Simulation summary

DFT (r2SCAN) predicts that a sheet of Nb2CS2 has a density of states N(E) averaged over approximately E_F ± 0.4 eV of 0.262 states/eV per atom.

DFT (r2SCAN) predicts that the neutral N vacancy (next to 2 Nb and 4 Ti) in TiNbCN in P-1 (32-atom supercell) has a density of states N(E) averaged over approximately E_F ± 0.4 eV of 0.356 states/eV per atom.